First-principles data

According to DFT-r2SCAN, HfVO4 in C2/m (+2.4% biaxial strain in the (001) plane, other dimensions held) has a net spin moment of 0.2 Bohr magnetons per atom.

At the DFT-r2SCAN level, AgPdTa in I4mm, no. 107 (remark: doubtful: the cell is unstable against strain in DFT) shows an elastic stiffness constant C11 of 198.7 GPa, an elastic stiffness constant C12 of 228.9 GPa, an elastic stiffness constant C13 of 151.7 GPa, an elastic stiffness constant C33 of 285.5 GPa and an elastic stiffness constant C44 of 80.18 GPa.